Simulation summary

When Ga2In4Sr in Cmmm, no. 65 is calculated with r2SCAN, the unscreened plasma energy of free electrons is 5.87 eV, the least unscreened plasma energy over polarisations is 5.46 eV, the lowest plasmon is 11.42 eV, the plasmonic quality −ε1/ε2 at 633 nm is 0.78, the sunlight absorbed by an opaque piece is 24 % and the daylight through a 10 nm film is 16 %.
When YPd2Ga5 in Immm is calculated with r2SCAN, the unscreened plasma energy of free electrons is 5.26 eV, the least unscreened plasma energy over polarisations is 4.94 eV, the lowest plasmon is 14.13 eV, the plasmonic quality −ε1/ε2 at 633 nm is 0.09, the sunlight absorbed by an opaque piece is 36 % and the daylight through a 10 nm film is 15 %.
When InRu4Sc5 in P4/mmm, no. 123 is calculated with r2SCAN, the unscreened plasma energy of free electrons is 5.53 eV, the least unscreened plasma energy over polarisations is 4.58 eV, the lowest plasmon is 11.92 eV, the sunlight absorbed by an opaque piece is 43 %, the daylight through a 10 nm film is 28 % and the width of hyperbolic range is 0.00 eV.
When In2Au4Si in P2_1/m, no. 11 is calculated with r2SCAN, the unscreened plasma energy of free electrons is 4.86 eV, the least unscreened plasma energy over polarisations is 4.75 eV, the lowest plasmon is 11.23 eV, the plasmonic quality −ε1/ε2 at 633 nm is 0.86, the sunlight absorbed by an opaque piece is 27 % and the daylight through a 10 nm film is 21 %.